Calculated properties

DFT-r2SCAN predicts that Sr<sub>2</sub>Ba<sub>3</sub>Si<sub>2</sub>N<sub>6</sub> (C2/c, #15) has a mean Bader charge on barium atoms of 1.38 e, a mean Bader charge on strontium atoms of 1.45 e, a mean Bader charge on silicon atoms of 3.06 e and a mean Bader charge on nitrogen atoms of -2.19 e.